First-principles data

P-4m2 AlInAs2(112) [zincblende (110)] with a P6_3/mmc PdTe(10-10) overlayer by r²SCAN+rVV10 -> minimum interfacial distance 2.57 Å, interface dipole barrier 0.13 eV
P-3m1 HfS2(0001) with a Fddd TiGe2(010) overlayer by r²SCAN+rVV10 -> minimum interfacial distance 2.78 Å, interface dipole barrier -0.54 eV